Within PBEsol ΔSCF on r²SCAN+rVV10 geometries, a Ni atom (bonded to 4 C, and to 2 Al and 2 Ru of the surface) of intact adsorbed NiCp2 on clean (110)-oriented RuAl surface (adsorption density 1.00 nm⁻²) (remark: not checked against measurements; partly dissociated, with a bond stretched by over 18%; less sure for a transition metal in a compound) is found to have a shift in Ni 2p3/2 core ionisation energy (binding energy plus adsorbate-free surface work function) relative to nickel attached to 4 C in Ni(CO)4 gas of -4.49 eV.
A Ni atom (in C3NiO3; bonded to 3 C, and to O of the surface) of the adsorbed product of the step Ni(CO)4 → Ni(CO)3* + CO on low-cristobalite SiO2 (101) facet terminated by single silanols at 4.9/nm² (adsorption density 0.61 nm⁻²) was studied in PBEsol ΔSCF on r²SCAN+rVV10 geometries (remark: not checked against measurements; the product may have lower forms; less sure for a transition metal in a compound), where its EB(Ni 2p3/2) − EB(Ni 2p3/2 of Ni bonded to 4 C in gas-phase Ni(CO)4) equals -1.65 eV.